First-principles data

## low-density a-InGaZnO4 model with ρ = 4.75 g·cm⁻³, Ga atom (bonded to 4 O; 3.76 Å from the defect) at an O vacancy holding one H (charge -1; as H on metal; the missing O was bonded to 2 In and 1 Ga; nearest metals Ga at 1.7 Å, In at 1.9 Å, Ga at 3.3 Å, Zn at 3.6 Å and In at 3.7 Å)
HSE06 on r2SCAN geometries results
remark: such values missed their lab check; a learned potential made the glass; it may ionize in a larger cell; metals trap two of the electrons, and in HSE06 such forms are almost never as stable as charge +1
C_Q (e²qQ/h) of ⁷¹Ga: -29.1 MHz